DFT results

* c-boron nitride, v_B–C_B complex, charge +1, Cs symmetry, atom: the defect's C, with 4 N as neighbours: r2SCAN highest local vibrational mode (LVM) frequency with only this atom allowed to move 956 cm-1, second-highest vibrational wavenumber from the single-atom partial Hessian (all other atoms frozen) 948 cm-1, Einstein-oscillator wavenumber ν̃_E for one atom vibrating along its axis of smallest force constant in an otherwise rigid lattice 879 cm-1
* β-Si3N4(0001) functionalized with 6.0 F/nm² and 6.0 NH/nm², one impact of a neutral 25 eV Ar atom, 0° incidence (along the normal), aimed 0.1 Å from the top Si atom, passing an F 1.1 Å above the top at 0.93 Å and an Si 0.1 Å below the top at 0.10 Å, slab temperature 0 K, depths from the uppermost host atom, positive into the slab: r²SCAN molecular dynamics (remark: one trajectory, not a mean) instantaneous projectile kinetic energy (t = 42.8 fs) 1.52 eV, instantaneous projectile kinetic energy (t = 66.8 fs) 1.94 eV, instantaneous projectile kinetic energy (t = 84.8 fs) 2.62 eV, instantaneous projectile kinetic energy (t = 101.3 fs) 2.83 eV, instantaneous projectile kinetic energy (t = 117.8 fs) 2.85 eV, instantaneous projectile kinetic energy (t = 134.3 fs) 2.83 eV